r²SCAN with HSE06 band edges run on Bi2Ba5O10 (Cc, no. 9), Sn_Bi, site 4a at 0.02 0.35 0.7, in equilibrium with the phases into which the crystal would decompose (remark: further charges may be stable) finished: defect formation energy E^f for a mid-gap Fermi level = 0.80 eV